Computed values

With optPBE-vdW, we obtain for LaZnAs (P63/mmc) (remark: without LO-TO splitting) a highest optical phonon frequency at Γ of 220 cm^-1. Calculations on Cu<sub>2</sub>AgI<sub>4</sub> (P-42m, #111) (biaxial ε<sub>∥</sub> = -1.2%, (001) plane) with PBEsol yield a mean atomic volume of 31 Å3/atom.